Calculated properties

Calculations on Ni$_3$SbAs (Amm2, No. 38) with DFT-r2SCAN yield a shear modulus of 47 GPa and a Young's modulus of 127 GPa. Calculations on AcNiIrGa$_2$ (P4/nmm, No. 129) with DFT (LDA) yield a shear modulus of 46 GPa and a Young's modulus of 123 GPa. Calculations on TlBa$_2$F$_7$ (R$\bar{3}$, No. 148) with DFT-r2SCAN yield a shear modulus of 26 GPa and a Young's modulus of 70 GPa. With r2SCAN+rVV10, we obtain for BaLa$_2$PdPt$_2$ (P2$_1$/m, No. 11) a shear modulus of 21 GPa and a Young's modulus of 58 GPa.